At the HSE06 on r²SCAN+rVV10 geometries level, ytterbium-doped HfO₂ in the polar Pca2_1 phase, Yb on 12.5% of cation sites with compensating V_O on 3.12% of O sites (zero pressure, one Hf₂₈Yb₄O₆₂ SQS) (remark: not checked against measurements; 4f levels left out) shows a calculated band gap (counting any defect levels) of 5.42 eV.

According to HSE06 on r²SCAN+rVV10 geometries, anatase-phase TiO₂ with 1 Ti replaced by Zn and 2 O replaced by F in a cell of 8 formula units (minimum-energy configuration among those examined, no residual stress, sp. gr. P4̄2m) (remark: not checked against measurements) has a calculated band gap of 3.61 eV.

At the r²SCAN+rVV10 level, orthorhombic Hf₀.₅Zr₀.₅O₂ (Pbcn, nonpolar) doped with 6.25 cation% La and 3.12 anion% F (zero pressure, one Hf₁₅Zr₁₅La₂O₆₂F₂ SQS) (remark: not checked against measurements) shows a calculated band gap (counting any defect levels) of 5.02 eV.

According to HSE06 on r²SCAN+rVV10 geometries, B-doped wurtzite AlN with B on 16.7% of cation sites (fully relaxed, one Al₄₀B₈N₄₈ SQS, uniform switching through the layered hexagonal (P6_3/mmc) structure) has a calculated band gap (at the transition state) of 4.39 eV.

At the HSE06 on r²SCAN+rVV10 geometries level, Ruddlesden-Popper Ca3Ti2O7 ((001) film at -2% biaxial strain, space group Cmc21) (remark: not checked against measurements) shows a calculated band gap of 4.16 eV.

At the DFT-LDA level, Ba-doped monoclinic HfO₂ (P21/c) with Ba on 3.12% of cation sites and charge-compensating vacancies on 1.56% of O sites (epitaxially strained to the (001) plane of the polar phase at -3% biaxial strain, in its own lowest-energy orientation, single Hf₃₁BaO₆₃ SQS) (remark: not checked against measurements) shows a calculated band gap (counting any defect levels) of 3.90 eV.

According to r²SCAN, wurtzite-structure AlN containing 4.17 at.% calcium and 2.08 at.% tantalum relative to total cations (zero pressure, one Al₄₅Ca₂TaN₄₈ SQS) (remark: the same calculation in HSE06 missed its lab check) has a calculated band gap (counting any defect levels) of 3.09 eV.

According to DD-PBE0 on r²SCAN+rVV10 geometries, TiO₂ in the rutile structure with Al on 1 of the Ti sites and H on 1 of the interstitial sites in 8 formula units (film orientation: (110), in-plane lattice: clamped to IrO₂, space group: P1, configuration: lowest in energy found) (remark: not checked against measurements) has a calculated band gap of 3.61 eV.

At the r²SCAN+rVV10//rev-vdW-DF2 level, vanadium tribromide (R3̄) (remark: open d shells are described poorly without a U; on a k-mesh that can miss the band edges) shows a calculated band gap of 0.54 eV.

At the DFT-LDA level, polar orthorhombic (Pca21) Hf₀.₅Zr₀.₅O₂ with Ti on 25% of the cation sites (zero pressure, one Hf₁₂Zr₁₂Ti₈O₆₄ SQS) (remark: not checked against measurements) shows a calculated band gap (counting any defect levels) of 2.70 eV.

At the r²SCAN+rVV10 level, polar orthorhombic (Pca21) HfO₂ with Ti on 25% of the cation sites (zero pressure, one Hf₂₄Ti₈O₆₄ SQS) (remark: not checked against measurements) shows a calculated band gap (counting any defect levels) of 3.05 eV.

At the DD-PBE0 on r²SCAN+rVV10 geometries level, a rock-salt MgO supercell with 4 of its 16 Mg atoms replaced by Ca (one SQS supercell relaxed to zero stress, P1 symmetry) (remark: not checked against measurements) shows a calculated band gap of 7.16 eV.